DFT results

## Al5GaP6 [P-4m2, tetragonal]
PET-OMAD-S+D3(BJ) (machine-learned potential) results
atomic volume: 20 Å³/atom

## ScGaLi2O4 [I-4, tetragonal]
HSE06+BSE results
lowest direct exciton binding energy: 0.753 eV
lowest dipole-allowed exciton energy: 5.416 eV
BSE refractive index at 589 nm: 1.863